MnFe3S4 (P-42m) by HSE06 => magnetic moment 0.12 Bohr magnetons per atom
NiVO4 (Imma) by r2SCAN => magnetic moment 0.17 Bohr magnetons per atom
Mg2V3O8 (C2/m) by vdW-DF2 => magnetic moment 0.08 Bohr magnetons per atom
cubic CaVO3 by PBEsol => magnetic moment 0.05 Bohr magnetons per atom
Fe6IrPdAl8 (I4/mmm) by PBEsol => magnetic moment 0.20 Bohr magnetons per atom
half-Heusler ErNiSb (F-43m), -1% biaxial strain in the (110) plane by r2SCAN => magnetic moment 1.00 Bohr magnetons per atom
V8FeCoZn2 (I4/mmm) by r2SCAN (remark: doubtful) => magnetic moment 0.17 Bohr magnetons per atom
RbFeF6 (R-3), constrained to the KFeF6 lattice by r2SCAN => magnetic moment 0.38 Bohr magnetons per atom
V2Sn2S7Se (P3m1), at 1 GPa by v2-sregTM => magnetic moment 0.17 Bohr magnetons per atom
CrSn12 (Im-3) by HSE06 => magnetic moment 0.31 Bohr magnetons per atom
MgFeSn (P4/nmm), collinear uudd ordering by r2SCAN => magnetic moment 0.00 Bohr magnetons per atom
FeIr6Al (P4/mmm), ferromagnetic alignment by SOGGA (remark: doubtful) => magnetic moment 0.30 Bohr magnetons per atom
MnMoPtNi (Pmmm), constrained to the VMoPtNi lattice by PBEsol (remark: doubtful) => magnetic moment 0.27 Bohr magnetons per atom
BaTi2GaO6 (Cm) by r2SCAN => magnetic moment 0.10 Bohr magnetons per atom
CoAg (P21/m) by PBEsol => magnetic moment 0.85 Bohr magnetons per atom
LuFe10P2 (P4/nmm) by PBE => magnetic moment 1.51 Bohr magnetons per atom
cubic SrVO3, [110], [001] shear strain component = +6.75% by r2SCAN+SOC => magnetic moment 0.20 Bohr magnetons per atom
VCu8 (I4/mmm) by PBEsol (remark: not the ground state) => magnetic moment 0.25 Bohr magnetons per atom
Ti3Co4Al (P4/mmm) by rev-vdW-DF2+SOC => magnetic moment 0.32 Bohr magnetons per atom
VAu7 (I4/mmm), constrained to the VPd7 lattice by PBEsol => magnetic moment 0.28 Bohr magnetons per atom
CoNiB (Aem2) by PBEsol (remark: doubtful) => magnetic moment 0.19 Bohr magnetons per atom
Mn3Pd4 (C2/m) by r2SCAN (remark: not the ground state) => magnetic moment 1.96 Bohr magnetons per atom
TiFe2Zn (P4/mmm), constrained to the TiFe2Cd lattice by LDA (remark: doubtful) => magnetic moment 0.73 Bohr magnetons per atom
Fe5GaAl4 (P4/mmm) by PBEsol => magnetic moment 0.35 Bohr magnetons per atom
Ti2WMn3 (P4/mmm) by LDA => magnetic moment 0.00 Bohr magnetons per atom
LaFeSe3 (Pnma) by HSE06 => magnetic moment 0.61 Bohr magnetons per atom
Mn2BiSb3 (Fmm2), constrained to the Ti2BiSb3 lattice by r2SCAN => magnetic moment 1.17 Bohr magnetons per atom
Mn2CoPt2Pd3 (Amm2), at 20 GPa by PBEsol => magnetic moment 1.18 Bohr magnetons per atom
V2MoS4Se2 (P-6m2) by r2SCAN+rVV10 => magnetic moment 0.22 Bohr magnetons per atom
titanium(III) chloride (TiCl3), 2D form, uniaxial ε = +4% along the shortest lattice translation by r2SCAN => magnetic moment 0.25 Bohr magnetons per atom
C10H12Cl2CuN4O2 (P-1) by rVV10 => magnetic moment 0.03 Bohr magnetons per atom
NbMo2Se4Te2 (P-6m2) by HSE12 => magnetic moment 0.09 Bohr magnetons per atom